Simulation summary

- monoclinic BeSe2Zn [Cm, No. 8]: DFT (r2SCAN) (remark: signs depend on the cell's orientation) piezoelectric charge coefficient d11 0.7 pC/N, piezoelectric charge coefficient d12 -0.3 pC/N, piezoelectric charge coefficient d13 0.2 pC/N, piezoelectric charge coefficient d15 1.5 pC/N, piezoelectric charge coefficient d24 0.3 pC/N, piezoelectric charge coefficient d26 -1.5 pC/N
- MgCd2O3 [Cc]: DFT (r2SCAN) (remark: signs depend on the cell's orientation) piezoelectric charge coefficient d11 -8.7 pC/N, piezoelectric charge coefficient d12 9.2 pC/N, piezoelectric charge coefficient d13 -0.5 pC/N, piezoelectric charge coefficient d15 -8.9 pC/N, piezoelectric charge coefficient d24 -9.7 pC/N, piezoelectric charge coefficient d26 16.7 pC/N
- triclinic O8TeTi3 [P1, No. 1]: DFT (r2SCAN) (remark: signs depend on the cell's orientation) piezoelectric charge coefficient d31 3.0 pC/N, piezoelectric charge coefficient d32 -5.0 pC/N, piezoelectric charge coefficient d33 -1.9 pC/N, piezoelectric charge coefficient d34 6.5 pC/N, piezoelectric charge coefficient d35 -2.2 pC/N, piezoelectric charge coefficient d36 -1.0 pC/N
- cubic AsIrTe [P213, No. 198]: DFT (r2SCAN) (remark: signs depend on the cell's orientation) piezoelectric charge coefficient d14 1.7 pC/N
- Zn2InSbO6 [R3]: DFT (r2SCAN) (remark: signs depend on the cell's orientation) piezoelectric charge coefficient d11 -2.3 pC/N, piezoelectric charge coefficient d14 -0.5 pC/N, piezoelectric charge coefficient d15 -5.9 pC/N, piezoelectric charge coefficient d22 -0.1 pC/N, piezoelectric charge coefficient d31 -1.8 pC/N, piezoelectric charge coefficient d33 -0.5 pC/N
- wurtzite CoO [P63mc]: r2SCAN+U and HSE06 (remark: signs depend on the cell's orientation) piezoelectric charge coefficient d15 -8.9 pC/N, piezoelectric charge coefficient d31 -3.9 pC/N, piezoelectric charge coefficient d33 7.7 pC/N
- rhombohedral In2S4Zn: r2SCAN+rVV10 and r2SCAN (remark: signs depend on the cell's orientation) piezoelectric charge coefficient d15 3.5 pC/N, piezoelectric charge coefficient d22 -0.1 pC/N, piezoelectric charge coefficient d31 -1.0 pC/N, piezoelectric charge coefficient d33 17.8 pC/N
- triclinic Ag2S3SeSnSr [P1, No. 1]: r2SCAN+rVV10 and r2SCAN (remark: signs depend on the cell's orientation) piezoelectric charge coefficient d11 -1.7 pC/N, piezoelectric charge coefficient d12 -2.5 pC/N, piezoelectric charge coefficient d13 1.7 pC/N, piezoelectric charge coefficient d14 -3.3 pC/N, piezoelectric charge coefficient d15 3.3 pC/N, piezoelectric charge coefficient d16 6.5 pC/N
- orthorhombic Fe2Mg3O7 [Cmc21, No. 36]: r2SCAN+U and HSE06 (remark: signs depend on the cell's orientation) piezoelectric charge coefficient d15 7.9 pC/N, piezoelectric charge coefficient d24 14.8 pC/N, piezoelectric charge coefficient d31 -4.2 pC/N, piezoelectric charge coefficient d32 -0.1 pC/N, piezoelectric charge coefficient d33 6.8 pC/N
- orthorhombic Ag2I4Zn [Pmn21, No. 31]: r2SCAN+rVV10 and r2SCAN (remark: signs depend on the cell's orientation) piezoelectric charge coefficient d15 19.3 pC/N, piezoelectric charge coefficient d24 20.6 pC/N, piezoelectric charge coefficient d31 10.7 pC/N, piezoelectric charge coefficient d32 2.6 pC/N, piezoelectric charge coefficient d33 -8.9 pC/N
- monoclinic Cu2MgS2Se2Si [C2, No. 5]: DFT (r2SCAN) (remark: signs depend on the cell's orientation) piezoelectric charge coefficient d14 3.4 pC/N, piezoelectric charge coefficient d16 -4.5 pC/N, piezoelectric charge coefficient d21 -1.4 pC/N, piezoelectric charge coefficient d22 -0.7 pC/N, piezoelectric charge coefficient d23 2.0 pC/N, piezoelectric charge coefficient d25 0.7 pC/N
- AlPO4 [I-4]: DFT (r2SCAN) (remark: signs depend on the cell's orientation) piezoelectric charge coefficient d14 3.5 pC/N, piezoelectric charge coefficient d15 -5.5 pC/N, piezoelectric charge coefficient d31 -2.4 pC/N, piezoelectric charge coefficient d36 8.1 pC/N